Compound	Symmetry	Theory	Remark	E_ads(dissociated N2, adjacent fragments, RPBE) [eV]
Al4Co5Fe (110) surface	#123	RPBE	on (110), next to Al, Co and Fe	-0.22
Co3Fe3Si2 (11-20) surface	#160	RPBE	on (11−20), next to Co, Fe and Si	-0.07
Al2Co3Mn (110) surface	#123	RPBE	on (110), next to Al, Co and Mn	-0.86
AgLa2Si3 (111) surface	#69	RPBE	on (111), next to Ag, La and Si	-0.56